When SiF4(a) → SiF3(a) + F(a) on the Mo(321) surface with a preadsorbed silicon density of 16.2 atoms/nm² (surface cell area 1.11 nm²) is calculated with harmonic transition-state theory on optB88-vdW//rev-vdW-DF2 (remark: the same calculation in rev-vdW-DF2 missed its lab check on clean surfaces' barriers), the base-10 logarithm of the forward reaction rate constant in s⁻¹ at 200 °C is -0.3, the base-10 logarithm of the forward reaction rate constant in s⁻¹ at 300 °C is 1.8, the base-10 logarithm of the forward reaction rate constant in s⁻¹ at 400 °C is 3.3 and the log10 γ at 300 °C, γ = reaction probability per gas-surface collision is -10.4.
When the reaction Rh(MeCp)(chd)* → Rh(MeCp)* + chd* on Rh(111) (chd: 1,3-cyclohexadiene) is calculated with harmonic transition-state theory on r2SCAN+rVV10//rev-vdW-DF2 (remark: the same calculation in rev-vdW-DF2 missed its lab check on barriers; the energy of spin polarization is rev-vdW-DF2's; the saddle is mainly another motion than the bond's breaking; the slab's lower magnetic state isn't used), the base-10 logarithm of the forward reaction rate constant in s⁻¹ at 200 °C is 2.5, the base-10 logarithm of the forward reaction rate constant in s⁻¹ at 300 °C is 4.2, the base-10 logarithm of the forward reaction rate constant in s⁻¹ at 400 °C is 5.5, the common logarithm of the rate constant of the back reaction in s⁻¹ per site, at 300 °C and unit coverages is -15.6 and the log10 γ at 300 °C, γ = reaction probability per gas-surface collision is 0.0.